Computed values

crystal & space group & case & theory & result \\
\hline
HfV$_{6}$Sn$_{6}$ intermetallic & P6/mmm, no. 191 & (10$\bar{1}$1) surface, thickness t = 12.4 Å & r2SCAN & WF 4.40 eV \\
Zr$_{5}$BSn$_{3}$ & P6$_{3}$/mcm, no. 193 & indium atom occupying a tin lattice site, site fraction 1/12 & PBEsol & energy of substitution 0.88 eV \\